Calculated properties

At the HLE17 level, the (010) facet of orthorhombic CrCoP in Pnma (7.0 Å thick film) (remark: doubtful) shows a work function of 5.04 eV.